Computed values

FrCdICl2 (P4/mmm) by DFT-PBEsol → hole conductivity effective mass (directional harmonic mean) 0.664 m0, Voigt–Reuss–Hill shear modulus 13.73 GPa, Hill Young's modulus E_H 35.84 GPa, frequency of the highest optical mode at Γ in the computed cell 184.8 1/cm, Poisson's ratio (Hill) 0.305, polycrystalline longitudinal sound velocity 3.013 km s⁻¹
SnSrBr₆ (Fm-3m, cubic) by GLLB-SC (remark: doubtful) → hole conductivity effective mass (directional harmonic mean) 1.969 m0
Mg2CdHgSe4 (I-42m) by MS-PBEl → hole conductivity effective mass (directional harmonic mean) 0.340 m0
HfSi₃C₄ (P-4m2, tetragonal) by mBEEF (remark: doubtful) → hole conductivity effective mass (directional harmonic mean) 0.725 m0